Computed values

AuAsTe (space group C2/m); optB86b-vdW; density of states within about 0.2 eV of the Fermi level 0.310 states/eV per atom
Cd$_4$Zn$_2$S$_3$Te$_3$ (space group P3m1, no. 156), Ga at the Cd position (GaCd) (site 2 of 4), 1 in 12; HSE12; calculated widest gap near the Fermi level 0.460 eV; calculated gap between filled and empty levels 0.000 eV
La$_4$IrSe$_2$S (space group P2/m, no. 10), neutral S on the Se site (SSe) (site 2 of 2), 32-atom cell; r2SCAN+D3(BJ)-ATM; density of states within about 0.4 eV of the Fermi level 0.649 states/eV per atom
Ga2Al5Sb7 (space group R3m), neutral Sb vacancy (site 7 of 7), 42-atom cell; hybrid DFT (HSE06); calculated gap between filled and empty levels 0.000 eV
FeCo$_4$Pt$_5$ (space group Pmmm, no. 47); hybrid DFT (HSE06); magnetic moment 1.39 μB/atom
Ga6S6Te2Se (space group C2/m); rev-vdW-DF2; volume 21.1 Å³/atom
Cu2ZnSiSe4 (space group Pmn21), Ni substituting for Si, 1 in 4; BEEF-vdW; net spin moment of the cell 2.005 μB; largest spin moment on one atom 0.994 μB
ordered In$_{0.5}$Al$_{0.5}$As (space group Amm2, no. 38), Pb at the In position (PbIn) (8-fold site), 1 in 12; DFT-PBEsol; density of states within about 0.4 eV of the Fermi level 0.335 states/eV per atom
2H ε-gallium(II) selenide, Au at the Se position (AuSe) (site 2 of 2), 1 in 16; r2SCAN+D3(BJ) (remark: doubtful); substitution energy 2.64 eV
BaSr3Sb2O (space group I4mm), (100) surface, 9.9 Å film; BLYP+D3; calculated smallest direct gap 0.797 eV
InSnTe, Ga substituting for Sn in a sheet, 1 in 8; DFT-PBEsol (remark: doubtful); work function 4.87 eV
La$_2$Pt$_4$NiGa$_3$ (space group C222, no. 21), Si at the Ga position (SiGa) (5-fold site), 1 in 9; DFT (r2SCAN); density of states within about 0.4 eV of the Fermi level 0.599 states/eV per atom